First-principles data

Crystal & Symmetry & Case & Theory & Remark & Result \\
\hline
monoclinic tin lead oxide (Sn3PbO8) & #6 & - & MACE-MPA-0 (machine-learned potential) & doubtful: it relaxed to a cell whose proportions differ from the given one's by over 8% & bulk modulus 57 GPa \\
cubic manganese zinc gallium oxide (MnZnGa4O8) & #216 & - & WC & - & largest spin moment on one atom 4.277 μB \\
triclinic CaAsSe3 & #1 & As-site C (C(As)) (site 1 of 2), 1-in-6 replacement & LDA & - & calculated widest gap near the Fermi level 0.571 eV; calculated gap between filled and empty levels 0.000 eV \\
tetragonal nickel gallium oxide (Ni2GaO4) & #141 & Ga-site Zn (Zn(Ga)), 1-in-4 replacement & r²SCAN & - & density of states within about 0.4 eV of the Fermi level 0.399 states/eV per atom; spin polarisation near the Fermi level 98.46 %; net spin moment of the cell 11 μB; largest spin moment on one atom 1.256 μB \\
monoclinic In4Al4As5Sb3 & #8 & As-site P (P(As)) (site 3 of 5), 1-in-10 replacement & HISS+SOC & - & calculated widest gap near the Fermi level 1.083 eV; calculated gap between filled and empty levels 1.083 eV \\
B11 TiAg & P4/nmm & (101) surface, 8.1 Å film & GGA-PBEsol & - & work function 4.24 eV \\
TiMo3 & Cmmm & (010) surface, 9.0 Å film & r²SCAN & - & work function 4.61 eV \\
Mg2Cd2STe3 & C2 & Bi substituting for Te (site 2 of 2), 1 in 12 & LDA & - & net spin moment of the cell 1 μB; largest spin moment on one atom 0.654 μB \\
trigonal InGa5PSb5 & #156 & neutral In antisite on the Ga site (In(Ga)) (site 3 of 5), pure-element reservoirs, 36-atom supercell & r²SCAN & - & defect formation energy 0.25 eV \\
Sr3Pt4Al4 & I-42m & neutral Al-on-Pt antisite, 33-atom cell, from the pure elements & HSE & doubtful: it includes the strain energy of another functional's geometry & defect formation energy 2.29 eV \\
rhombohedral intermetallic Fe6Co & #166 & neutral missing Fe atom (V(Fe)) (next to 3 Co and 5 Fe), Co-rich environment, 28 atoms per supercell & GGA-PBEsol & - & defect formation energy 2.42 eV \\
monoclinic nickel vanadium selenide (NiV2Se6) & #12 & freestanding sheet, 1 ML & rVV10 & - & energy of formation -0.38 eV per atom \\
tetragonal uranium rhenium oxide (UReO6) & #123 & - & GGA-PBEsol & - & density 6.979 g/cm³; mean distance to the nearest neighbour 1.911 Å; mean distance from U to its 6 nearest neighbours 2.048 Å; mean distance from Re to its 6 nearest neighbours 1.908 Å \\
orthorhombic iron silicide (Fe5Si) & #65 & (010) surface plane, 11.8 Å thick film & HSE & - & net moment 2.24 μB per atom \\
BaTa2As2O11 & R-3m & Ge substituting for As, 25% Ge & GGA-PBEsol & - & net spin moment of the cell 1 μB \\
monoclinic Ca4Ru2CoIrSn8 & #8 & - & MACE-MPA-0 (machine-learned potential) & - & bulk modulus 66 GPa \\